compound & space group & case & functional & remark & result & observed \\
\hline
Y₃In intermetallic & No. 194 & (303̄1) surface plane & r²SCAN & - & specific surface energy 1.02 J m-2 & - \\
Heusler Cu₂ZrIn & - & (110) surface plane & r²SCAN & - & workfunction 4.54 eV & - \\
Al2SnO4 & Ama2 & (100) surface & r²SCAN & - & specific surface energy 0.95 J m-2 & - \\
BaTiN2 & P21/c & - & r²SCAN & - & crystal density 4.92 g/cm^3; E_hull (compound itself excluded from the hull) 15 meV/atom; cohesive energy per atom 5.58 eV per atom & - \\
lithium zirconium selenide LiZr₄Se₈ & No. 166 & - & r²SCAN & - & modulus of elasticity in shear 21 GPa; tensile modulus 51 GPa & - \\
CoRh₃Al₁₀ intermetallic & No. 194 & (101̄0) surface plane, no spin & r²SCAN & - & workfunction 4.41 eV & - \\
cerium iron silicide CeFe₉Si₄ & No. 140 & (110) surface plane & r²SCAN & on (110), with the saddle 0.44 eV below the gas & r2SCAN H₂O(g) dissociative chemisorption barrier 0.00 eV & - \\
cadmium ruthenium selenide Cd₃₁RuSe₃₂ & No. 1 & - & HSE06 & - & calculated band-gap energy 0.52 eV & - \\
C15 ZrW₂ & - & - & r2SCAN+rVV10 & - & crystal density 13.82 g/cm^3; E_hull (compound itself excluded from the hull) -122 meV/atom; cohesive energy per atom 7.71 eV per atom; D(E_F) 0.39 per eV per atom & density 14.31 g/cm³ (Cu2Mg type) \\
iron germanide Fe₅Ge & No. 12 & (311̄) surface plane & r²SCAN & - & workfunction 3.84 eV & - \\
Cd5SeS4 & R3m & - & r2SCAN+rVV10 & - & magnetic moment per atom 0.00 Bohr magnetons per atom & - \\
calcium gallium arsenide CaGa₂As₂ & No. 166 & - & r²SCAN & - & calculated band-gap energy 0.18 eV & - \\
Ca2MnF6 & P42/mnm & (110) surface & r2SCAN+U+rVV10 & - & electron affinity at the semilocal level 2.47 eV; VBM depth below vacuum (semi-local functional) 6.60 eV & - \\
lead magnesium oxide PbMgO₃ & No. 148 & - & HSE06 & - & calculated band-gap energy 2.40 eV & - \\
Hf3BN2 & Immm & interstitial S & r²SCAN & - & change in the cell's net magnetic moment due to a single sulfur interstitial 0.00 Bohr magnetons & - \\
ZrGe2O6 & P42/mnm & - & HSE06 & - & calculated band-gap energy 4.46 eV & - \\
ordered CdTe₀.₇₅Se₀.₂₅ & No. 215 & arsenic at the tellurium position & r2SCAN+rVV10, against HSE06's band edges & - & defect acceptor level above the valence band edge 0.42 eV; depth of the defect's deepest level from the nearer band edge 0.42 eV & - \\
calcium tin germanide Ca₂SnGe₂ & No. 127 & - & r²SCAN & - & atomic volume 24.5 Å³/atom & - \\
RbBi4Se7 & C2/m & - & HSE06 & - & calculated band-gap energy 1.36 eV & - \\
zinc beryllium selenide Zn₃BeSe₄ & No. 215 & silver at the zinc position & r2SCAN, against HSE06's band edges & - & defect acceptor level above the valence band edge 0.88 eV; depth of the defect's deepest level from the nearer band edge 0.88 eV & - \\
LaNiGa intermetallic & No. 14 & - & r2SCAN+rVV10 & - & ΔH_f -0.61 eV per atom & - \\
CuHgInTe3 & Cm & - & the study of doping limits (r2SCAN+rVV10, against HSE06's band edges) & - & upper limit of the Fermi level under n-type doping, measured down from the CBM 0.14 eV; E_F − E_V at the p-type doping limit -0.05 eV & - \\
Fe2Co5 & C2/m & (20-3) surface & r²SCAN & - & specific surface energy 2.55 J m-2 & - \\
Ta₄Co₃ intermetallic & No. 191 & - & r2SCAN+rVV10 & - & average energy of a set of vacancies 2.51 eV & - \\
alpha-gadolinium molybdate & - & (111̄) surface plane & band alignment (HSE06, as a correction to r2SCAN) & about 0.7 eV less on a face of like energy & HSE06 valence band offset (hole barrier) from GaAs 4.27 eV & - \\
Rb2SnO2 & P212121 & - & r²SCAN & - & crystal density 4.37 g/cm^3; E_hull (compound itself excluded from the hull) -14 meV/atom; cohesive energy per atom 3.60 eV per atom & - \\
yttrium zirconium germanide Y₂Zr₃Ge₄ & No. 14 & (302̄) surface plane & r2SCAN+rVV10 & - & workfunction 3.66 eV & - \\
BaNbMo2Te3 & P21/m & - & r²SCAN & - & crystal density 7.02 g/cm^3; E_hull (compound itself excluded from the hull) -14 meV/atom; cohesive energy per atom 4.66 eV per atom; D(E_F) 0.16 per eV per atom & - \\
A15 Mo₃Os & - & (221) surface plane & r2SCAN+rVV10 & - & specific surface energy 3.67 J m-2 & - \\
SbTeSe₄ & No. 10 & (001) surface plane & optB86b-vdW & - & workfunction 5.45 eV & - \\
K₂ZnGeTe₄ & No. 121 & - & the study of doping limits (r2SCAN+rVV10, against HSE06's band edges) & - & upper limit of the Fermi level under n-type doping, measured down from the CBM -0.26 eV; E_F − E_V at the p-type doping limit 0.18 eV; lesser of the p-type doping limit above E_V and the n-type doping limit below E_C -0.26 eV & - \\
YSc₂AsTe₃ & No. 11 & - & r2SCAN+rVV10 & - & bulk modulus B_0 50 GPa & - \\